{"formula": "Li3Fr2Br5", "sg": "C2/m", "xc": "PET-MAD-S 1.6+D3(BJ) (machine-learned potential)", "bulk modulus B0 [GPa]": 17}
{"formula": "Cd2Be2STe3", "sg": "Pmm2", "xc": "PET-MAD-S 1.6 (machine-learned potential)", "bulk modulus B0 [GPa]": 51}
{"formula": "LuNaPoTe", "sg": "R3m", "case": "1/1 SL", "xc": "GGA-PBEsol", "bulk modulus B0 [GPa]": 31}
{"formula": "Pt3BaGe2", "sg": "P6/mmm", "xc": "GGA-PBEsol", "bulk modulus B0 [GPa]": 120}
{"formula": "Nb2Mo2CN3", "sg": "Pm", "xc": "SevenNet-l3i5 (machine-learned potential)", "bulk modulus B0 [GPa]": 314}
{"formula": "CuPdCa2", "sg": "Fm-3m", "xc": "PET-OMat-S (machine-learned potential)", "bulk modulus B0 [GPa]": 46}
{"formula": "PdPtTi2", "sg": "Cmmm", "xc": "GGA-PBEsol", "bulk modulus B0 [GPa]": 198}
{"formula": "Ca3Zn2P4", "sg": "C2/m", "xc": "GGA-PBEsol", "bulk modulus B0 [GPa]": 65}
{"formula": "ZnHg3CdSTe4", "sg": "Cm", "xc": "Stillinger-Weber (force field)", "bulk modulus B0 [GPa]": 48}
{"formula": "Cs2SeSO5", "sg": "P1", "xc": "r²SCAN", "bulk modulus B0 [GPa]": 15}
{"formula": "ZnLiPSe4", "sg": "I-4", "xc": "GGA-PBEsol", "bulk modulus B0 [GPa]": 26}
{"formula": "VGaLi2O4", "sg": "I-4", "xc": "GGA-PBEsol", "bulk modulus B0 [GPa]": 87}
{"formula": "Ti3Pd2Zn", "sg": "P4mm", "xc": "MACE-MPA-0 (machine-learned potential)", "remark": "doubtful: it relaxed to a cell whose proportions differ from the given one's by over 8%", "bulk modulus B0 [GPa]": 135}
{"formula": "Ni2CoIrSi2", "sg": "P4mm", "xc": "GGA-PBEsol", "bulk modulus B0 [GPa]": 236}
{"formula": "BaLiCuSi", "sg": "R3m", "xc": "PET-MAD-S 1.6 (machine-learned potential)", "bulk modulus B0 [GPa]": 41}
{"formula": "RhIrV", "sg": "P6_3/mmc", "xc": "HSE", "bulk modulus B0 [GPa]": 312}
{"formula": "SnCdPb2S4", "sg": "R3m", "xc": "GGA-PBEsol", "bulk modulus B0 [GPa]": 66}
{"formula": "NbTa2C2Si", "sg": "I4mm", "xc": "HSE", "bulk modulus B0 [GPa]": 219}
{"formula": "Cu4KP3", "sg": "R-3m", "xc": "PET-OMat-S (machine-learned potential)", "bulk modulus B0 [GPa]": 63}
{"formula": "HfMoSi", "sg": "Fmmm", "xc": "GGA-PBEsol", "bulk modulus B0 [GPa]": 191}
{"formula": "ZnMn3S2Te2", "sg": "Pm", "xc": "MACE-MPA-0 (machine-learned potential)", "remark": "doubtful", "bulk modulus B0 [GPa]": 34}
{"formula": "In5PAs3Sb", "sg": "Imm2", "xc": "PET-OMAD-S (machine-learned potential)", "bulk modulus B0 [GPa]": 53}
{"formula": "MnGeN2", "sg": "P6_3/mmc", "xc": "PET-OMat-S (machine-learned potential)", "bulk modulus B0 [GPa]": 149}
{"formula": "Mg2CaS3", "sg": "Immm", "xc": "GGA-PBEsol", "bulk modulus B0 [GPa]": 71}